Simulation summary

According to r2SCAN+rVV10, a neutral S vacancy in Rb2CuVS4 in Fddd (S-rich) has a formation energy without structural relaxation of 3.55 eV and a change in total magnetic moment of 0.0 μ_B. According to r2SCAN, the neutral S vacancy in Cd3ZnS4 in #215 (under sulfur-rich conditions) has a formation energy without structural relaxation of 3.86 eV and a change in total magnetic moment of 0.0 μ_B. At the r2SCAN level, the neutral H vacancy in LiZn(CO3)(OH) in #31 (under hydrogen-rich conditions) shows a formation energy without structural relaxation of 3.18 eV and a change in total magnetic moment of 1 μ_B. According to r2SCAN, a neutral F vacancy in BaSr2GaO4F in I4/mcm (F-rich) has a formation energy without structural relaxation of 6.90 eV and a change in total magnetic moment of 1 μ_B. At the r2SCAN level, the neutral Zn vacancy in zinc sulphide in #156 (under Zn-rich growth conditions, 1a site at x = 0, y = 0, z = 0.5) shows a formation energy without structural relaxation of 4.80 eV. At the r2SCAN+rVV10 level, a neutral S vacancy in HfS2 in R-3m (S-rich) shows a formation energy without structural relaxation of 4.62 eV and a change in total magnetic moment of 0.0 μ_B. According to r2SCAN+rVV10, the neutral Yb vacancy in ytterbium oxychloride in #166 (under ytterbium-rich conditions) has a formation energy without structural relaxation of 13.79 eV and a change in total magnetic moment of 0.0 μ_B. At the r2SCAN level, the neutral S vacancy in Sm2SCl4 in #15 (under sulfur-rich conditions) shows a formation energy without structural relaxation of 4.76 eV and a ΔM_tot (excluding 4f moments) of 0.0 μ_B.